Calculated properties

Ga4W (space group Immm, No. 71) / DFT (PBE) (remark: doubtful: it includes the strain energy of another functional's geometry) / formation energy from the elements 0.25 eV atom⁻¹
C3HfSi2 (space group P63mc, No. 186) / PET-MAD-S 1.6 (machine-learned potential) / formation energy from the elements -0.17 eV atom⁻¹
Cd2HfZrO6 (space group P4/mmm) / r2SCAN+rVV10 (remark: doubtful: it includes the strain energy of another functional's geometry) / formation energy from the elements -2.44 eV atom⁻¹
Li2GeO3 (lithium metagermanate) (space group Cmc21, No. 36) / PBE+D3(BJ) / formation energy from the elements -2.01 eV atom⁻¹
IrCu2Al (space group R3m) / DFT (PBEsol) / formation energy from the elements -0.23 eV atom⁻¹
Pb3Si5 (space group C222, No. 21) / DFT-LDA / formation energy from the elements 0.31 eV atom⁻¹
BaO6PbSn2 (space group P4/mmm, No. 123) / DFT (r2SCAN) / formation energy from the elements -2.00 eV atom⁻¹
BaMgO6Ti2 (space group R3m, No. 160) / DFT (PBEsol) / formation energy from the elements -2.97 eV atom⁻¹
Cu6NbSe8Ta (space group P-42m, No. 111) / PBE+rVV10L (remark: doubtful: it includes the strain energy of another functional's geometry) / formation energy from the elements -0.47 eV atom⁻¹
Ni2CsSe2 (space group I4/mmm) / SevenNet-l3i5 (machine-learned potential) (remark: doubtful: it relaxed to a cell whose proportions differ from the given one's by over 8%) / formation energy from the elements -0.52 eV atom⁻¹
CdCl2, sheet / DFT (r2SCAN) / formation energy from the elements -1.36 eV atom⁻¹
Ge7Pb3 (space group Cm, No. 8) / PET-MAD-S 1.6 (machine-learned potential) / formation energy from the elements 0.16 eV atom⁻¹
HfO8Ta3 (space group P4/mmm, No. 123) / DFT (PBEsol) (remark: doubtful: it includes the strain energy of another functional's geometry) / formation energy from the elements -2.71 eV atom⁻¹
Co3Fe2Ni3 (space group P-4m2, No. 115) / PET-OMat-S (machine-learned potential) / formation energy from the elements -0.04 eV atom⁻¹
CdHg2SeTe2 (space group Imm2, No. 44) / DFT (PBE) / formation energy from the elements -0.28 eV atom⁻¹
CdMgO4Zn2 (space group C2, No. 5), ordered, space group C2 / PBE+D3(BJ) (remark: doubtful: it includes the strain energy of another functional's geometry) / formation energy from the elements -1.60 eV atom⁻¹